Computed values

With r2SCAN on HSE06 geometries, we obtain for the Au-F pair (Au_Si–F_i) in c-Si (charge -1, spin 1/2, about Cs symmetry, nucleus: Si with 4 Si at 2.34 to 2.37 Å, 5.93 Å from the atom with the most spin, mean of 2 alike) (remark: sensitive to the k-mesh) a Voronoi spin population of the atom of 0.031 electrons.